Sr2SmPaO6 (P21/c) / r2SCAN meta-GGA / effective mass of electrons at an angle of 13° to [101̄]: 16 m_0 / effective mass of electrons at an angle of 22° to [101]: 42 m_0
V₂UTl₂S₆ (C2/m) / r2SCAN meta-GGA / electron m* (∥ b): 1.9 m_0 / electron effective mass along [101]: 2.2 m_0 / effective mass of electrons at an angle of 13° to [101̄]: 12 m_0
UTl₂RbBr₆ (R3) / r2SCAN+U / m_e* in the ab plane: 3.4 m_0 / electron m* (∥ c): 2.2 m_0
PtPdK₂O₄ (Amm2) / r2SCAN meta-GGA / effective mass of electrons along the crystallographic a axis: 13 m_0 / electron m* (∥ b): 49 m_0